DFT results

r2SCAN gives a neutral Y-on-La antisite (site 3 of 5) in La12Y3Sc (P4/mmm) (32-atom cell) a mean outward shift of the defect site's first shell of neighbours of -0.002 Å and a largest shift of a host atom of 0.052 Å.
BLYP gives a (001) slab of CaCu$_4$P$_2$ (P4$_2$/mnm, No. 136) (3.7 Å film) an electron affinity of 3.06 eV.
r²SCAN-L gives AgTeF$_6$ (Fm-3m, No. 225) a density of states within about 0.4 eV of the Fermi level of 0.172 states/eV per atom.
LDA gives a neutral O$_\text{i}$ center in NaFeAlH$_6$ (P312, No. 149) (72-atom cell) a net spin moment of the cell of 2 μB.
HSE06 gives Pt substituting for Al in AgAlS2 (P3m1) (1 in 9) (remark: doubtful: it includes the strain energy of another functional's geometry) a substitution energy of 2.84 eV.
v2-sregTM predicts that a (10-10) slab of Sc$_3$AsS$_2$ (P-3m1, No. 164) (9.6 Å film) has a density of states within about 0.2 eV of the Fermi level of 0.540 states/eV per atom.
MS-B86bl predicts that the (110) surface of CaIn3Bi2 (C2/c) (11.2 Å film) (remark: doubtful: it includes the strain energy of another functional's geometry) has a surface energy of 0.29 J/m².
r²SCAN+SOC gives LaZrGe (P4/nmm) a density of states within about 0.4 eV of the Fermi level of 1.115 states/eV per atom.